When ordered La-for-Cu substitution (1 per 16 Cu sites) in Cu in Fm-3m, no. 225 (Cu15La, no net charge, symmetry Im-3m, stretched along [110], other stresses zero) is calculated with PBEsol (remark: not checked against measurements; earlier instabilities weren't tested), the ideal tensile strength (first maximum of the true stress) is 1.81 GPa, the engineering strain at the peak of the tensile stress–strain curve is 5.0 % and the Δσ_ideal/σ_ideal(pure host) is -68.2 %.